| Compound | Space group | Case | Functional | Remark | Result |
|---|---|---|---|---|---|
| Pd5Se | C2/m | - | DFT (PBEsol) | - | density of states N(E) averaged over approximately EF ± 0.2 eV 0.739 states/eV per atom; modulus of rigidity (Hill average) 42.99 GPa; polycrystalline Young's modulus (Hill) 119.3 GPa; polycrystalline Poisson's ratio ν (Hill average) 0.388; speed of sound (longitudinal, polycrystalline) 4.553 km/s; transverse acoustic velocity vT in polycrystalline form 1.948 km/s |
| Sc5ZrAu4 | P4/mmm | (101) surface plane, slab thickness = 9.8 Å | r²SCAN+D3(BJ) | - | density of states N(E) averaged over approximately EF ± 0.2 eV 1.022 states/eV per atom |
| RhCo2Pt | I-4m2 | (100) surface plane, slab thickness = 3.7 Å | r2SCAN meta-GGA | - | density of states N(E) averaged over approximately EF ± 0.2 eV 0.708 states/eV per atom; spin polarization near EF -49.27 %; largest local spin magnetic moment μ_spin 2.218 Bohr magnetons |
| SrRh2Al2 | P4/nmm | (100) surface plane, slab thickness = 6.5 Å | r2SCAN meta-GGA | - | density of states N(E) averaged over approximately EF ± 0.2 eV 0.457 states/eV per atom |
| tetragonal chromium monoboride | I4_1/amd | (100) surface plane, slab thickness = 7.2 Å | DFT (PBEsol) | - | density of states N(E) averaged over approximately EF ± 0.2 eV 0.734 states/eV per atom; spin polarization near EF 2.20 %; largest local spin magnetic moment μ_spin 1.283 Bohr magnetons |
| MnSbTe | P2_1/c | (001) surface plane, slab thickness = 8.9 Å | WC | doubtful | density of states N(E) averaged over approximately EF ± 0.2 eV 0.522 states/eV per atom; spin polarization near EF 7.93 %; largest local spin magnetic moment μ_spin 3.140 Bohr magnetons |
| Au2Ag7Ga2 | C2/m | (010) surface, 4.0 Å film | DFT (PBEsol) | doubtful | density of states N(E) averaged over approximately EF ± 0.2 eV 0.369 states/eV per atom |
| FeRh5Ga4 | P4/mmm | - | r²SCAN+rVV10 | - | density of states N(E) averaged over approximately EF ± 0.2 eV 0.373 states/eV per atom; spin polarization near EF -24.33 %; largest local spin magnetic moment μ_spin 3.421 Bohr magnetons |
| Ni2Cu | C2/c | (110) surface plane, slab thickness = 10.7 Å | HSE06 hybrid DFT | doubtful: the cells may be in different spin or electronic states, so their differences needn't come from the stated change | density of states N(E) averaged over approximately EF ± 0.2 eV 0.223 states/eV per atom; spin polarization near EF -7.65 %; largest local spin magnetic moment μ_spin 1.016 Bohr magnetons |
| Ba4Sr3Ca2 | C2/m | (110) surface plane, slab thickness = 12.5 Å | r²SCAN+SOC | doubtful | density of states N(E) averaged over approximately EF ± 0.2 eV 1.364 states/eV per atom |
| SrRhAuGa2 | P4/nmm | (110) surface, 8.7 Å film | MS-B86bl | doubtful | density of states N(E) averaged over approximately EF ± 0.2 eV 0.420 states/eV per atom |
| CoMnS3 | P2_1/m | - | DFT (PBEsol) | - | density of states N(E) averaged over approximately EF ± 0.2 eV 0.453 states/eV per atom; spin polarization near EF -21.04 %; largest local spin magnetic moment μ_spin 2.183 Bohr magnetons |
| Sc4BBi2 | I4/mmm | (001) surface plane, slab thickness = 22.4 Å | HISS+SOC | - | density of states N(E) averaged over approximately EF ± 0.2 eV 0.635 states/eV per atom |
| TiSnSe4 | C2/m | isolated sheet, 2 layers thick | rVV10 | - | density of states N(E) averaged over approximately EF ± 0.2 eV 0.256 states/eV per atom |
| TaIr3 | R-3m | (0001) surface plane, slab thickness = 17.8 Å | DFT (PBEsol) | - | density of states N(E) averaged over approximately EF ± 0.2 eV 0.562 states/eV per atom |
| Zr4GeC2As | P-6m2 | (11-20) surface plane, slab thickness = 6.7 Å | DFT-LDA | - | density of states N(E) averaged over approximately EF ± 0.2 eV 0.542 states/eV per atom |